First-principles data

chalcopyrite CGSe (on the r2SCAN structure) was studied in G0W0 from r2SCAN, plus r2SCAN's shift by spin-orbit coupling, where its calculated least direct gap equals 1.31 eV. Experiment gives it a band gap of 1.67 eV (chalcopyrite, direct).
triclinic AcHgH2F8 (P-1) was studied in DFT (r2SCAN), where its field gradient Vzz (Hg) equals -22.9 ×10²¹ V/m², its field gradient's asymmetry (Hg) equals 0.83, its quadrupole coupling size (Hg) equals 214 MHz and its highest NQR line (Hg) equals 119 MHz.